DFT results

Rh4PdAl5 [P4/mmm]; SevenNet-0 (machine-learned potential); lowest zone-centre optic mode frequency (negative when imaginary): 56.50 cm⁻¹
Rb₂Li₂PbO₄ [C2/m, monoclinic]; MACE-MPA-0 (machine-learned potential); lowest zone-centre optic mode frequency (negative when imaginary): 51.45 cm⁻¹
HfNbCS [P-6m2]; r2SCAN meta-GGA; lowest zone-centre optic mode frequency (negative when imaginary): 82.71 cm⁻¹
Cs₂AgIrCl₆ [Fm-3m, cubic]; PET-OMat-S (machine-learned potential); lowest zone-centre optic mode frequency (negative when imaginary): 38.92 cm⁻¹
Ni₂As [Fm-3m, cubic]; MACE-MPA-0 (machine-learned potential); lowest zone-centre optic mode frequency (negative when imaginary): 176.8 cm⁻¹
HfAu₅ [Cmmm, orthorhombic]; SevenNet-l3i5 (machine-learned potential); lowest zone-centre optic mode frequency (negative when imaginary): 42.05 cm⁻¹
Sr₃Cu₂O₅ [Immm, orthorhombic]; MACE-MPA-0 (machine-learned potential); lowest zone-centre optic mode frequency (negative when imaginary): 79.91 cm⁻¹
Bi4Sb2Se4Te5 [Cm]; SevenNet-0+D3(BJ) (machine-learned potential); lowest zone-centre optic mode frequency (negative when imaginary): 27.78 cm⁻¹
Ti₅Ru₄Rh [P4/mmm, tetragonal]; GGA-PBEsol; lowest zone-centre optic mode frequency (negative when imaginary): 69.50 cm⁻¹
Sc₆Au₅Ga [Cmmm, orthorhombic]; MACE-MPA-0 (machine-learned potential); lowest zone-centre optic mode frequency (negative when imaginary): 26.02 cm⁻¹
Ca₂AlBiO₆ [P2₁/c, monoclinic]; GGA-PBEsol; lowest zone-centre optic mode frequency (negative when imaginary): 92.05 cm⁻¹
PdAuSnBi [P3m1, trigonal]; PET-MAD-S 1.6 (machine-learned potential); lowest zone-centre optic mode frequency (negative when imaginary): 53.11 cm⁻¹
La3CoGa3Sn2 [P-62m]; PET-OMat-S (machine-learned potential); lowest zone-centre optic mode frequency (negative when imaginary): 68.81 cm⁻¹
SrAgCrTe₃ [P2₁/m, monoclinic]; GGA-PBEsol; lowest zone-centre optic mode frequency (negative when imaginary): 30.10 cm⁻¹
Pd₅Au [C2/m, monoclinic]; PET-OMat-S (machine-learned potential); lowest zone-centre optic mode frequency (negative when imaginary): 85.54 cm⁻¹
LaFeAl₄ [Pmma, orthorhombic]; GGA-PBEsol; lowest zone-centre optic mode frequency (negative when imaginary): 95.59 cm⁻¹
MgHg₂SeTe₂ [Cm, monoclinic]; GGA-PBEsol; lowest zone-centre optic mode frequency (negative when imaginary): 22.79 cm⁻¹
CdCo2F6 [P-31m]; MACE-MPA-0 (machine-learned potential); lowest zone-centre optic mode frequency (negative when imaginary): 103.9 cm⁻¹
Bi₂Sb₄S₃Te₆ [Cm, monoclinic]; PET-OMat-S+D3(BJ) (machine-learned potential); lowest zone-centre optic mode frequency (negative when imaginary): -26.18 cm⁻¹
BaPdAg2In4 [R-3m]; GGA-PBEsol; lowest zone-centre optic mode frequency (negative when imaginary): 44.50 cm⁻¹
Sc₃CoZn₂ [P4/mmm, tetragonal]; r2SCAN meta-GGA; lowest zone-centre optic mode frequency (negative when imaginary): 105.0 cm⁻¹
ZrTi2Nb6 [C2/m]; PET-MAD-S 1.6 (machine-learned potential); lowest zone-centre optic mode frequency (negative when imaginary): 76.11 cm⁻¹
LaCuRhGe₂ [I-4m2, tetragonal]; GGA-PBEsol; lowest zone-centre optic mode frequency (negative when imaginary): 53.08 cm⁻¹
NbPd₃Zn₂ [P4/mmm, tetragonal]; PET-OMAD-S (machine-learned potential); lowest zone-centre optic mode frequency (negative when imaginary): 84.43 cm⁻¹